compound & system & method & remark & Si-Cl distance in the transition state (breaking bond) [Å] & net Bader charge on the adsorbate in the transition state [e] & zero-point correction to the forward barrier [eV] \\
\hline
the reaction SiCl2* → SiCl* + Cl* on Si-terminated Mo3Si(110) precovered with 8.9 C per nm² & 1.35 nm² cell & rev-vdW-DF2 & the saddle has no imaginary mode on a rigid slab; the surface itself rearranges; may include a further rebuilding of the surface & 3.15 & -0.77 & -0.02 \\